Calculations on Sr6S5Se [C2/m, no. 12] (+1.5% equibiaxial strain in (001)) with HSE06 yield an average volume per atom of 28.5 Å^3/atom.